First-principles data

[r2SCAN] amorphous InGaZnO4 (cooled at 270 K/ps), 10 O atoms (those within 4 Å of the defect) at an O vacancy (charge +2; the missing O was bonded to 2 In and 2 Zn; nearest metals In at 2.4 Å, Zn at 2.4 Å, In at 2.4 Å, Zn at 2.5 Å and Zn at 3.2 Å) (remark: not checked against measurements; a learned potential made the glass; without the cell's charged background, about 0.2 eV higher per unit of positive charge): average initial-state O 1s BE shift vs. the same atoms in the defect-free cell = 0.19 eV